Calculated properties

Task: estimate the DD-r2SCAN result for Y on Zr's site next to Y on Zr's site in ZrSiO4 (I41/amd) (in its lowest form at each charge) (remark: the pair may not be bound; not checked against measurements).
Answer: relaxation volume ΔV_rel of the -2 charge state, Fermi energy at the valence band edge 17.4 Å3, relaxation volume in charge state -2 with the Fermi level at the conduction band minimum 8.8 Å3, dΔE_f/dε for (001) in-plane biaxial strain (positive in tension), q = -2, εF = 0 at the VBM -319 meV/% and ∂E_form/∂ε for [100] uniaxial loading with free lateral relaxation, tensile strain positive, charge -2, Fermi energy at the VBM -152 meV/%

Task: estimate the HSE06 on r2SCAN geometries result for an O atom (neighbours Ga at 1.87 Å (which has 3 O), Zn at 1.87 Å (4 O), Zn at 1.96 Å (4 O); 3.17 Å from the defect) at an O vacancy holding one H (charge 0; as H on metal; the missing O was bonded to 3 Ga; nearest metals Ga at 1.7 Å, Ga at 2.0 Å, Ga at 2.0 Å, Zn at 3.5 Å and Ga at 3.5 Å) in amorphous Ga-Zn-O with Ga:Zn = 2:1 (remark: not checked against measurements; a learned potential made the glass; this form is never the stable one in HSE06).
Answer: Fermi contact coupling A_iso of ¹⁷O -69.9 MHz, principal value of A(¹⁷O) with the smallest magnitude -56.0 MHz, principal ¹⁷O hyperfine coupling constant of intermediate magnitude -56.2 MHz and ¹⁷O hyperfine coupling Azz (largest-magnitude principal value) -97.4 MHz

Q: What does HSE06 give for interstitial O near the interface of Al2O3 on 4H-SiC(0001) (5.2 Å into the amorphous Al2O3 from interface 2, the C face, (000-1), of 4H-SiC against Al2O3, bonded to 2 Al at charge 0, bonded to 3 Al at charge -2) (remark: one site in one model; a metastable level; the defect moves or rebonds away from this site; this method missed its lab check)?
A: The 0/-1 trap level above the valence band edge of 4H-SiC is 0.92 eV, the E_CBM − ε(0/-1) in 4H-SiC is 2.21 eV, the (0/-1) charge transition level above the VBM of amorphous Al2O3 is 2.90 eV and the energy from the 0/-1 transition level up to the amorphous Al2O3 CBM is 2.54 eV.

Task: estimate the ωB97X-D3(BJ) result for the transition state for conversion of BBr3 and CH3CH2OH into BBr2OCH2CH3 and HBr by homogeneous vapor-phase protonolysis (singlet path).
Answer: B-Br distance (breaking bond) 2.58 Å, MBO(B–Br) for the breaking bond 0.48, H-O distance (breaking bond) 1.17 Å, MBO(H–O) for the breaking bond 0.45, incipient B–O bond distance 1.46 Å and B–O Mayer bond order (forming bond) 1.00

Q: What does HSE06 give for F on O's site in amorphous Ga-Zn oxide (Ga:Zn = 1:5) (mean over 5 sites with 4 Zn around the replaced O) (remark: a learned potential made the glass; not checked against measurements; some of its traps are shallow in r2SCAN, and may ionise in a larger cell)?
A: The Ec − ε(1-/1+) is -0.30 eV.

Q: What does r2SCAN molecular dynamics give for a recoil event initiated on the boron sublattice of cubic BN (F-43m) (bonded to 4 N, 184-atom cell at 0 K, kicked about 3° off [110], 38° from pointing at a bonded neighbour, on a line that passes 0.1 Å from the B atom 2.5 Å ahead) (remark: not checked against measurements; the damage lies in a narrow window, as a stronger kick left none; from the kinematics of one head-on collision with a free atom)?
A: The lowest H ion impact energy that can deliver the threshold recoil for any residual damage is 83.3 eV, the lowest He ion impact energy that can deliver the threshold recoil for any residual damage is 33.0 eV, the lowest B ion impact energy that can deliver the threshold recoil for any residual damage is 26.0 eV, the lowest F ion impact energy that can deliver the threshold recoil for any residual damage is 28.1 eV, the lowest Ar ion impact energy that can deliver the threshold recoil for any residual damage is 38.8 eV and the lowest As ion impact energy that can deliver the threshold recoil for any residual damage is 59.0 eV.

Task: estimate the RPBE result for Co/Ni(111) (single adatom, B step, triangular microfacet) (remark: the same calculation in r2SCAN+rVV10 missed its lab check on metal adatoms; one such structure, met by chance).
Answer: E_ads (free-atom reference) after it has entered or rearranged the surface -3.823 eV

Q: What does PBEsol on r2SCAN geometries give for a recoil event initiated on the arsenic sublattice of ordered In0.5Ga0.5As (CuAu-ordered zinc blende structure, bonded to 2 Ga and 2 In, 144-atom cell at 0 K, kicked along [0.53 -1 -0.79], 57° from pointing at a bonded neighbour, on a line that passes 1.5 Å from the In atom 4.7 Å ahead, one trajectory after a recoil of 11.9 eV) (remark: not checked against measurements)?
A: The max. PE over trajectory frames (perfect lattice taken as zero) is 8.37 eV.